Simulation summary

K at the Σ9 (221)[1-10] symmetric tilt grain boundary in fcc Au, substituting on the most compressed Au site, one solute atom per 0.77 nm² by DFT (r2SCAN) (remark: this method missed its lab check) -> dopant or impurity segregation energy, bulk Au substitutional site as zero (negative if trapped) -0.10 eV